Simulation summary

1. Ca2PdAl3 in R-3m, neutral Al antisite on the Ca site (Al(Ca)), supercell size: 24 atoms, reference: pure elements: r2SCAN E_form 1.48 eV
2. MgFe6P4 in P-6m2: WC DOS within ~0.4 eV of E_F 1.052 states/eV per atom
3. ordered InBiS0.5Se0.5Te2 in Cm: PET-MAD-S 1.6 (machine-learned potential) (remark: doubtful: it includes the strain energy of another functional's geometry) formation energy from the elements -0.38 eV per atom
4. Ga3Al2As3Sb2 in Imm2, neutral As interstitial, 30-atom cell, from the pure elements: r2SCAN+D3(BJ) (remark: doubtful: it includes the strain energy of another functional's geometry) E_form 2.76 eV
5. CdHgGeSe4 in I-4, neutral Cd antisite on the Hg site (Cd(Hg)), supercell size: 35 atoms, reference: pure elements: r2SCAN E_form -0.96 eV
6. ScAgGa in P63/mmc, (11-20) surface, 6.7 Å film: HSE06 electron work function 4.41 eV
7. MgGaAlSe2Te2 in C2: HSE06 B_0 34 GPa
8. Cd6SO5 in R3: MACE-MPA-0 (machine-learned potential) polycrystalline shear modulus in the Voigt-Reuss-Hill approximation 17.34 GPa, Hill-averaged Young's modulus 48.51 GPa, ω_max(Γ) of the simulation cell 427.9 1/cm, energy relative to the composition-weighted average of CdO and CdS in their P63mc forms 19.88 meV per atom, Hill-averaged Poisson ratio 0.399, polycrystalline P-wave velocity 4.146 km s⁻¹
9. Sc6As5Se in C2/m: HSE06 DOS within ~0.4 eV of E_F 0.159 states/eV per atom
10. FeCoNi2 in P-3m1, (10-10) surface, thickness t = 4.3 Å: PBEsol mean distance to the closest neighbouring atom 2.381 angstrom, film thickness measured between the outermost atomic centers 2.990 angstrom, min. internuclear distance 2.316 angstrom
11. Li2CuSn2, (001)-oriented film, around 10 angstroms thick, outermost lithium swapped out for silver: HSE06 (remark: doubtful) DOS within ~0.2 eV of E_F 0.347 states/eV per atom
12. Ca2LaY in P4mm: r2SCAN formation energy from the elements 0.05 eV per atom
13. SrRuRhSi2 in I-4m2, (100) surface, thickness t = 6.2 Å: r2SCAN electron work function 3.86 eV
14. Ta2Si in I4/mcm, Fe substitutional on Si (Fe(Si)), on 1 of 8 sublattice sites: PBEsol substitutional energy 0.62 eV
15. Rh3Pt7, (100)-oriented film, ≈14-Å-thick layer, film plane {110} in the underlying cubic frame, outermost Pt exchanged for Ru: PBEsol electron work function 4.55 eV
16. Mg8PdAu2 in Immm: r2SCAN+SOC DOS within ~0.4 eV of E_F 0.319 states/eV per atom
17. AgCu3Al2 in P3m1, (11-20) surface, thickness t = 8.2 Å: HSE06 DOS within ~0.2 eV of E_F 0.239 states/eV per atom
18. TiAu2Cu in P4/mmm, (110) surface, thickness t = 4.2 Å: LDA+SOC DOS within ~0.2 eV of E_F 0.849 states/eV per atom, maximum absolute site-resolved orbital moment m_orb 0.028 Bohr magnetons
19. Cu2GeS3 in Imm2, O substitutional on S (O(S)) (next to 2 Cu and 2 Ge), on 1 of 15 sublattice sites: PBEsol DOS within ~0.4 eV of E_F 0.156 states/eV per atom
20. IrCo4Ag3 in P3m1: SevenNet-l3i5 (machine-learned potential) frequency of the lowest Γ-point optical mode (negative values denote imaginary frequencies) 26.17 1/cm
21. Pb4CdS3Se2 in R3m: PBEsol (remark: doubtful) electron effective mass m* 0.14 mₑ
22. Y2Co3Ge in R-3m, Zr substitutional on Y (Zr(Y)), on 1 of 8 sublattice sites: rev-vdW-DF2 DOS within ~0.4 eV of E_F 1.061 states/eV per atom
23. Np2Se5 in P4_2/nmc, (001) surface, thickness t = 5.2 Å: rVV10 (remark: doubtful: the k-mesh, or the interpolation on it, may be too coarse) total magnetic moment per atom 1.05 μB per atom
24. Y2Mo2Ge2C in C2/m: PBEsol (remark: without LO-TO splitting) highest Γ-point phonon frequency 739 1/cm
25. Cs2PdHgBr6 in I4/mmm, S substitutional on Br (S(Br)) (next to 1 Pd), on 1 of 24 sublattice sites: HSE06 (remark: doubtful) computed width of the largest electronic gap close to E_F 1.666 eV, computed HOMO-LUMO energy gap ΔE_HL 1.666 eV
26. post-perovskite CaIrO3, Ga substitutional on Ir (Ga(Ir)), on 1 of 6 sublattice sites: r2SCAN a-axis lattice constant 3.140 angstrom, unit-cell parameter b 9.798 angstrom, c 7.276 angstrom, mean distance between the dopant and its 6 nearest neighbours 2.001 angstrom, volume change per atom -0.601 %
27. LaScTl2Se4 in P2/m, Zn substitutional on Tl (Zn(Tl)) (site 2 of 2), on 1 of 8 sublattice sites: r2SCAN0 computed HOMO-LUMO energy gap ΔE_HL 1.605 eV, net μ_spin per cell 1 Bohr magnetons, maximum local spin moment 0.269 Bohr magnetons
28. Ag2HgSiSeTe3 in Cm, (010) surface, thickness t = 4.4 Å: r2SCAN surface energy σ 0.27 J/m²
29. Au2In2SnSb in P-4m2, Pb substitutional on Sb (Pb(Sb)), on 1 of 4 sublattice sites: HSE06 substitutional energy -0.11 eV
30. BaNiSn2 in R-3m, (11-20) surface, thickness t = 6.5 Å: PBEsol DOS within ~0.2 eV of E_F 0.720 states/eV per atom
31. Rh2B in Pnnm, (001) surface, thickness t = 6.3 Å: HSE06 computed E_g 0.00 eV
32. Ca3YHf2As6 in C2/m, neutral vacancy on the Hf sublattice (V(Hf)), 36-atom simulation cell: r2SCAN DOS within ~0.4 eV of E_F 0.444 states/eV per atom